DD-RSH-CAM gives trigonal Ba3Se2Te (space group P-3m1) (on the lattice of Sr3Se2Te) a calculated E_gap of 2.37 eV.
PBEsol+D3 predicts that BaAg2SnS2Te2 (space group C2) (remark: doubtful: it relaxed to a cell whose proportions differ from the given one's by over 8%) has a calculated E_gap of 0.35 eV.